Simulation summary

1. monoclinic IrTe$_5$ [C2/m, No. 12], (010) surface plane, t$_{film}$ = 6.1 Å: HSE06 (remark: doubtful: it includes the strain energy of another functional's geometry) surface energy 0.53 J/m2
2. trirutile F$_6$GeLi$_2$, (100) surface plane, t$_{film}$ = 9.2 Å: HISS ionization potential 10.42 eV
3. rhombohedral Al$_3$HfPd$_4$ [R$\bar{3}$m, No. 166], Ta$_{Hf}$, on 1 of 4 sublattice sites: PBEsol density of states within about 0.4 eV of the Fermi level 0.471 states/eV per atom
4. wolframite-type MgMoO$_4$, Na$_{Mo}$, on 1 of 4 sublattice sites: PBEsol (remark: doubtful) substitution energy 12.58 eV
5. HfSnTe4 [P3m1, no. 156], point defect Bi_Te (site 3 of 4), 1 in 16: TM density of states within about 0.4 eV of the Fermi level 0.407 states/eV per atom
6. monoclinic Co$_2$PdY$_4$ [C2/m, No. 12]: LDA density of states within about 0.4 eV of the Fermi level 0.661 states/eV per atom
7. orthorhombic GaNb$_6$Ti [Amm2, No. 38], Hf$_{Ti}$, on 1 of 4 sublattice sites: r2SCAN+rVV10 substitution energy 0.16 eV
8. orthorhombic Au$_2$BaCa$_2$ [Cmc2$_1$, No. 36]: HSE06 density of states within about 0.4 eV of the Fermi level 0.580 states/eV per atom
9. trigonal C$_2$Hf$_5$Ta [P3m1, No. 156], V$_{C}^{0}$ (next to 6 Hf), 32-atom host supercell: r2SCAN+D3(BJ)-ATM density of states within about 0.4 eV of the Fermi level 0.741 states/eV per atom
10. trigonal CNTi$_3$Zn [P$\bar{3}$m1, No. 164], Si$_{C}$, on 1 of 8 sublattice sites: HSEsol density of states within about 0.4 eV of the Fermi level 0.297 states/eV per atom
11. Cs5HF4 [I4/m], neutral Cs interstitial, 30-atom cell: LDA (remark: doubtful: the moment doesn't fit the electron count, so bands are partly filled on this k-mesh) net spin moment of the cell 0.759 μB, largest spin moment on one atom 0.211 μB
12. tetragonal SiTe$_2$ [P4$_1$2$_1$2, No. 92]: HSE06 (remark: doubtful: two programs disagree under PBEsol) lattice constant c 9.458 Å
13. tetragonal Al$_3$NiPt$_4$Y$_2$ [P$\bar{4}$m2, No. 115], V$_{Pt}^{0}$ (site 3 of 3), vs. pure elements, 30 atoms/cell: vdW-DF2 (remark: doubtful: it includes the strain energy of another functional's geometry) formation energy 1.56 eV
14. rhombohedral GeSbTe$_3$ [R3m, No. 160], freestanding sheet, thickness 1 layer: r2SCAN+rVV10 formation energy 0.00 eV/atom
15. rhombohedral BiLa$_3$O [R$\bar{3}$m, No. 166], Ge$_{Bi}$, on 1 of 7 sublattice sites: r2SCAN substitution energy 0.44 eV
16. AgCo4MnTe8 [F-43m]: r2SCAN formation energy -0.20 eV/atom
17. monoclinic CdMg$_4$S$_6$Zn [P2/m, No. 10], Al$_{Cd}$, on 1 of 4 sublattice sites: r2SCAN lattice constant a 6.399 Å, lattice constant b 3.684 Å, lattice constant c 9.028 Å, mean distance from the doped site to its 6 nearest neighbours 2.482 Å, change in volume per atom -0.804 %
18. rhombohedral BiSbSeTe$_2$ [R3m, No. 160], freestanding sheet, thickness 1 layer: HSE06 (remark: doubtful) electron affinity 4.71 eV
19. Sc2AgAl2 [P4/mbm], Au substituting for Ag, 1 in 6: r2SCAN+SOC (remark: doubtful: it includes the strain energy of another functional's geometry) substitution energy -1.27 eV
20. alpha-La$_2$O$_9$W$_2$, Rh$_{W}$ (6-fold site), on 1 of 4 sublattice sites: PBEsol substitution energy 8.04 eV
21. triclinic Bi$_5$Sn$_2$Sr$_4$ [P$\bar{1}$, No. 2]: r2SCAN lattice constant a 4.693 Å, lattice constant b 8.161 Å, lattice constant c 10.11 Å
22. gamma′-Co$_3$Ta, Na$_{Ta}$, on 1 of 8 sublattice sites: optPBE-vdW substitution energy 4.42 eV
23. orthorhombic PdV [Pnma, No. 62]: PBEsol lattice constant a 9.217 Å, lattice constant b 4.342 Å, lattice constant c 5.463 Å, density 9.560 g/cm³, mean distance to the nearest neighbour 2.620 Å, shortest distance between two atoms 2.597 Å
24. orthorhombic AlAsIn$_2$N$_2$ [Imm2, No. 44], N$_{As}^{0}$, vs. pure elements, 30 atoms/cell: HSE06 (remark: doubtful: it includes the strain energy of another functional's geometry) formation energy 0.26 eV
25. orthorhombic Ba$_2$Ga$_4$PdPt$_3$ [C222, No. 21]: N12 density of states within about 0.4 eV of the Fermi level 0.533 states/eV per atom
26. orthorhombic BaO$_3$Ti [C222$_1$, No. 20], Y$_{Ba}$ (site 1 of 2), on 1 of 6 sublattice sites: r2SCAN+rVV10 net spin moment of the cell 0.938 μB, largest spin moment on one atom 0.273 μB
27. rhombohedral Al$_4$AsIn$_3$Sb$_6$ [R3m, No. 160]: vdW-DF3-opt2 computed gap between filled and empty levels 0.000 eV
28. rhombohedral IrO$_6$Sr$_4$ [R$\bar{3}$c, No. 167], Sn$_{Ir}$, on 1 of 4 sublattice sites: optB88-vdW (remark: doubtful: it includes the strain energy of another functional's geometry) substitution energy -2.36 eV
29. monoclinic Mn$_3$O$_6$Re [P2$_1$/c, No. 14], (010) surface plane, t$_{film}$ = 5.2 Å: r2SCAN+rVV10 (remark: not the ground state) electron affinity 4.34 eV
30. orthorhombic AsBiS$_3$ [Pnma, No. 62], (001) surface plane, t$_{film}$ = 6.5 Å: HSE06 computed smallest direct gap 2.204 eV
31. monoclinic S$_3$Te$_5$W$_4$ [Cm, No. 8]: PET-MAD-S 1.6 (machine-learned potential) (remark: doubtful: it includes the strain energy of another functional's geometry) energy of mixing from WS2 and WTe2 in the P63/mmc structure 28.66 meV/atom
32. FeRhCoGa [F-43m], (110) surface, 4.1 Å film: PBEsol magnetic moment 1.16 μB/atom